Computed values

[r²SCAN+rVV10] orthorhombic SrKAs in Pnma, orthorhombic: calculated Eg (direct) = 1.74 eV
[hybrid DFT (HSE06)] rhombohedral Ge3H in R-3m, rhombohedral: calculated Eg (direct) = 0.82 eV, calculated Eg (with SOC) = 0.72 eV
[hybrid DFT (HSE06)] ErNbO4 in C2/c (remark: 4f levels left out): calculated Eg (direct) = 5.39 eV
[hybrid DFT (HSE06)] monoclinic NaMoO6I in P2_1, monoclinic: calculated Eg (direct) = 3.78 eV, calculated Eg (with SOC) = 3.60 eV, calculated minimum direct band gap with spin-orbit coupling = 3.73 eV
[hybrid DFT (HSE06)] CsHgHF6 in Cm: calculated Eg (direct) = 2.05 eV, calculated Eg (with SOC) = 2.06 eV, calculated minimum direct band gap with spin-orbit coupling = 2.10 eV
[hybrid DFT (HSE06)] RbRuO4 in I41/a: calculated Eg (direct) = 1.77 eV
[hybrid DFT (HSE06)] CrO(PO4) in P-1: calculated Eg (direct) = 3.44 eV
[hybrid DFT (HSE06)] tetragonal CdCeAsN in P4/nmm, tetragonal: calculated Eg (direct) = 0.82 eV, calculated Eg (with SOC) = 0.64 eV, calculated minimum direct band gap with spin-orbit coupling = 0.64 eV
[hybrid DFT (HSE06)] monoclinic TaRu3Ca2Ba6O18 in Cm, monoclinic: calculated Eg (direct) = 2.72 eV
[DFT (r2SCAN)] trigonal GaCuNaF6 in P-31c, trigonal: calculated Eg (direct) = 1.17 eV
[hybrid DFT (HSE06)] tetragonal Sr2Cs3Br7 in I4/mmm, tetragonal: calculated Eg (direct) = 5.58 eV, calculated Eg (with SOC) = 5.36 eV
[r²SCAN+rVV10] C14H10N2O9Zn in C2/c: calculated Eg (direct) = 3.14 eV
[hybrid DFT (HSE06)] triclinic MnCd2CsBr8 in P-1, triclinic: calculated Eg (direct) = 0.99 eV
[hybrid DFT (HSE06)] monoclinic C4H9Br3FMnN in P2_1, monoclinic: calculated Eg (direct) = 5.06 eV
[hybrid DFT (HSE06)] cubic SnNa6Cl8 in Fm-3m, cubic: calculated Eg (direct) = 4.49 eV, calculated Eg (with SOC) = 4.27 eV, calculated minimum direct band gap with spin-orbit coupling = 4.43 eV
[hybrid DFT (HSE06)] orthorhombic nickel(III) phosphate in Pnma, orthorhombic: calculated Eg (direct) = 0.18 eV